First-principles data

Crystal; System; Method; Si–F Wiberg bond index; Minimum Si–OH Wiberg bond order; max. WBI(Si–OH)
[SiF(OH)4]⁻(aq); trigonal-bipyramidal geometry, singlet state; ωB97M-V/SMD//B3LYP-D4 with no outer waters; 0.45; 0.58; 0.68